{"compound": "aqueous reaction of [Ag(C2H3N3)(H2O)2]⁺ with C2H3N3 to form [Ag(C2H3N3)2]⁺ and 2 H2O", "system": "ligand, in any protonation state: 1,2,4-triazole", "method": "PBE0-D3(BJ)/SMD//B3LYP-D4 with 12 explicit outer waters", "remark": "the same calculation in ωB97M-V/SMD missed its lab check; the method's mean absolute error on like measurements is 3.3 log units", "log10 of the binding constant at 25 °C": 6.3}
{"compound": "reaction of [Ga(H2O)6]³⁺ with C6H15NO3 in water to yield [Ga(C6H15NO3)(H2O)5]³⁺ and H2O", "system": "ligand, in any protonation state: triethanolamine", "method": "PBE0-D3(BJ)/SMD//B3LYP-D4 with no outer waters", "remark": "the same calculation in ωB97M-V/SMD missed its lab check; the method's mean absolute error on like measurements is 10.0 log units", "log10 of the binding constant at 25 °C": 13.7}
{"compound": "reaction of [Fe(H2O)6]³⁺ with C6H15NO3 in water to yield [Fe(C6H15NO3)(H2O)5]³⁺ and H2O", "system": "ligand, in any protonation state: triethanolamine", "method": "ωB97M-V/C-PCM//B3LYP-D4 with no outer waters", "remark": "the same calculation in ωB97M-V/SMD missed its lab check", "log10 of the binding constant at 25 °C": 23.3}
{"compound": "the aqueous equilibrium [Mn(SO4)(H2O)5] + SO4²⁻ ⇌ [Mn(SO4)2(H2O)4]²⁻ + H2O", "system": "ligand, in any protonation state: sulfate", "method": "ωB97M-V/SMD//B3LYP-D4 with 12 explicit outer waters", "remark": "this method missed its lab check; the method's mean absolute error on like measurements is 2.5 log units", "log10 of the binding constant at 25 °C": -0.1, "standard Gibbs energy of reaction at 25 °C [kJ/mol]": 0.6}
{"compound": "binding of C6H4O2²⁻ to [Sc(H2O)7]³⁺ in water to give [Sc(C6H4O2)(H2O)4]⁺ and 3 H2O", "system": "ligand, in any protonation state: catecholate", "method": "PBE0-D3(BJ)/SMD//B3LYP-D4 with no outer waters", "remark": "the same calculation in ωB97M-V/SMD missed its lab check; the method's mean absolute error on like measurements is 10.0 log units", "log10 of the binding constant at 25 °C": 39.8}
{"compound": "binding of C3H2O4²⁻ to [Mo(H2O)6]³⁺ in water to give [Mo(C3H2O4)(H2O)4]⁺ and 2 H2O", "system": "ligand, in any protonation state: malonate", "method": "r2SCAN-D4/SMD//B3LYP-D4 with no outer waters", "remark": "the same calculation in ωB97M-V/SMD missed its lab check; the method's mean absolute error on like measurements is 10.1 log units", "log10 of the binding constant at 25 °C": 25.4}
{"compound": "aqueous-phase reaction [Co(H2O)6]²⁺ + C6H15NO3 → [Co(C6H15NO3)(H2O)2]²⁺ + 4 H2O", "system": "ligand, in any protonation state: triethanolamine", "method": "r2SCAN-D4/SMD//B3LYP-D4 with no outer waters", "remark": "the same calculation in ωB97M-V/SMD missed its lab check; the method's mean absolute error on like measurements is 10.1 log units", "log10 of the binding constant at 25 °C": 9.1}
{"compound": "reaction [Pd(CH3N5)(OH)(H2O)2]⁺ + CH2N5⁻ ⇌ [Pd(CH2N5)(CH3N5)(OH)(H2O)] + H2O in water", "system": "ligand, in any protonation state: 5-aminotetrazolate", "method": "ωB97M-V/SMD//B3LYP-D4 with 12 explicit outer waters", "remark": "this method missed its lab check; the method's mean absolute error on like measurements is 2.5 log units", "log10 of the binding constant at 25 °C": 8.3, "standard Gibbs energy of reaction at 25 °C [kJ/mol]": -47.5}
{"compound": "aqueous-phase displacement of H2O from the [FeI(H2O)5]²⁺ ion by I⁻ to form [FeI2(H2O)4]⁺", "method": "ωB97M-V/SMD//B3LYP-D4 with 12 explicit outer waters", "remark": "this method missed its lab check; the method's mean absolute error on like measurements is 2.5 log units", "log10 of the binding constant at 25 °C": -4.8, "standard Gibbs energy of reaction at 25 °C [kJ/mol]": 27.3}
{"compound": "displacement of one H2O from [Ag(C3H4N2)(OH)] by C3H3N2⁻ to yield [Ag(C3H3N2)2]⁻ in water", "system": "ligand, in any protonation state: pyrazole", "method": "LC-ωPBE-D3(BJ)/SMD//B3LYP-D4 with no outer waters", "remark": "the same calculation in ωB97M-V/SMD missed its lab check; the method's mean absolute error on like measurements is 10.4 log units", "log10 of the binding constant at 25 °C": 9.9}
{"compound": "aqueous complexation reaction [Au(H2O)2]⁺ + Br⁻ = [AuBr(H2O)]⁰ + H2O", "method": "ωB97M-V/SMD//B3LYP-D4 with 12 explicit outer waters", "remark": "this method missed its lab check; the method's mean absolute error on like measurements is 2.5 log units", "log10 of the binding constant at 25 °C": 10.0, "standard Gibbs energy of reaction at 25 °C [kJ/mol]": -56.9}
{"compound": "reaction of [Sc(H2PO4)(H2O)5]²⁺ with H2PO4⁻ in water to give [Sc(H2PO4)2(H2O)4]⁺ and H2O", "system": "ligand, in any protonation state: phosphate", "method": "ωB97M-V/SMD//B3LYP-D4 with no outer waters", "remark": "this method missed its lab check; the method's mean absolute error on like measurements is 9.3 log units", "log10 of the binding constant at 25 °C": 9.7, "standard Gibbs energy of reaction at 25 °C [kJ/mol]": -55.2}